DFT results

r2SCAN meta-GGA gives a Ga atom (bonded to 4 O; 2.93 Å from the defect) at interstitial H (charge -1; as H on metal; nearest metals Zn at 1.7 Å, In at 1.9 Å, Ga at 2.9 Å, In at 3.1 Å and Ga at 3.5 Å) in a-InGaZnO$_{4}$ cooled at a rate of 270 × 10¹² K/s (remark: such values missed their lab check; a learned potential made the glass; usually not the lowest form at this charge; includes a lasting rearrangement of the glass) a nuclear quadrupole coupling constant C_Q of ⁷¹Ga of 17.1 MHz and an EFG asymmetry parameter η of 0.68.